Simulation summary

formula; system; theory; remark; C 1s binding energy (referenced to the vacuum level of the adsorbate-free surface, calibrated to one measured line) [eV]
SiO2(101) (α-cristobalite, single SiOH: 4.9 nm⁻²); "C atom (in a molecule with no bond to the surface; bonded to O and 2 C; one of 4 alike) of intact adsorbed Pd(acac)2, at a coverage of 0.61/nm²"; PBEsol ΔSCF on r²SCAN+rVV10 geometries; its lab check passed, but had no case like this; 292.59
hydroxylated (-111) surface of monoclinic HfO2 with 2.3 terminal and 2.3 bridging OH groups per nm²; "C atom (in C16H40N4Ta; bonded to 2 H, N and C; one of 6 alike) of reacted Ta(NtBu)(NEt2)3 (turned into C16H40N4Ta (with H from the slab, on O)), at a coverage of 0.57/nm²"; PBEsol ΔSCF on r²SCAN+rVV10 geometries; "its lab check passed, but had no case like this; other products may be lower"; 290.33
bare α-Al2O3(0001); C atom (bonded to H and C, and to Al of the surface) of intact adsorbed C2H2, coverage 0.73 per nm²; r²SCAN ΔSCF on r²SCAN+rVV10 geometries; -; 287.94